Calculated properties

In3Y2SbTe6 [Cm] | N12-SX | CBM effective mass 0.33 m_0